Simulation summary

compound, space group, case, functional, remark, result
CH₃NCH* on Si-terminated TaSi₂(101̄2), -, -, RPBE//rev-vdW-DF2, the same calculation in rev-vdW-DF2 missed its lab check, "ΔE_f (vs. CH₄(g), NH₃(g), H₂(g)) 2.81 eV"
SiHOC(CH3)(CHC(CH3)(O)) adsorbed on Si-terminated IrSi(011) (axes b < a < c), -, -, RPBE//rev-vdW-DF2, the same calculation in rev-vdW-DF2 missed its lab check, "formation energy relative to CH₄(g), H₂O(g), SiH₄(g) and H₂(g) 4.31 eV"
interstitial H near the HfO₂/Si(001) interface, -, "0.9 Å into the Si from interface 1, the upper (001) face of Si against HfO2, bonded to 1 O at charge +1, bonded to 1 Si at charge -1, Fermi level at the VBM of Si, against H2 molecules", r2SCAN meta-GGA, one site in one model; not checked against measurements, formation energy of the 0 charge state 1.41 eV; formation energy of the -1 charge state 1.01 eV
interstitial O in a-InGaZnO₄ cooled at a rate of 3 K ps⁻¹, -, "site whose q = 0 relaxed structure is a peroxide, cation distances 2.05 Å (Zn), 2.24 Å (In) and 2.26 Å (In) for one O, 2.13 and 2.17 Å (both In) for the other, n-type limit with E_F at the CBM, ½O₂ reservoir", HISS, "a learned potential made the glass; not checked against measurements, and a related check on crystals missed; one site in one model; includes a lasting rearrangement of the glass", energy required to form the defect in charge state -2 -1.88 eV
(CH3)3CN adsorbed on Mo(110), -, -, r²SCAN+rVV10//rev-vdW-DF2, the same calculation in rev-vdW-DF2 missed its lab check, "ΔE_f (vs. CH₄(g), NH₃(g), H₂(g)) 0.88 eV"
CH₃NC(CH₃)O adsorbate on Ru(101̄5), -, -, optB88-vdW//rev-vdW-DF2, the same calculation in rev-vdW-DF2 missed its lab check, "formation energy relative to CH₄(g), NH₃(g), H₂O(g) and H₂(g) 0.97 eV"
O_i in a-In-Ga-Zn-O (In:Ga:Zn = 2:3:1), -, "Fermi energy at the conduction band edge, ½O₂ reference, site relaxing to an O–O peroxide dimer in the 0 charge state, with Ga at 1.94 Å and In at 2.12 Å on one end, Ga at 2.00 Å and In at 2.61 Å on the other", r2SCAN meta-GGA, "a learned potential made the glass; not checked against measurements, and a related check on crystals missed; one site in one model; includes a lasting rearrangement of the glass", energy required to form the defect in charge state -2 -1.76 eV
TiTaN₂, I4₁/amd, "neutral nitrogen vacancy, ordered alloy", r2SCAN meta-GGA, not checked against measurements, formation energy relative to N₂ 1.84 eV
interstitial O atom in the vicinity of the a-Al₂O₃/a-InGaZn₄O₇ interface, -, "2.5 Å into the amorphous InGaZn4O7 from interface 2, bonded to 3 In at charge 0, bonded to 3 In at charge -2, Fermi level at the VBM of amorphous InGaZn4O7, against O2 molecules", r2SCAN meta-GGA, one site in one model; the defect moves or rebonds away from this site; not checked against measurements, formation energy of the 0 charge state 0.72 eV
CH₃O adsorbate on Rh(211), -, -, optB88-vdW//rev-vdW-DF2, the same calculation in rev-vdW-DF2 missed its lab check, "ΔE_f (vs. CH₄(g), H₂O(g), H₂(g)) 0.31 eV"
TaF on N-terminated ε-TaN(101̄1), -, -, RPBE//rev-vdW-DF2, the same calculation in rev-vdW-DF2 missed its lab check, "energy of formation from Ta(s), HF(g) and H₂(g) -1.19 eV"
cyclo[CH2CH2CH2CH2CH2CH] adsorbed on Ir(111), -, -, RPBE//rev-vdW-DF2, the same calculation in rev-vdW-DF2 missed its lab check, formation energy relative to CH₄(g) and H₂(g) 5.80 eV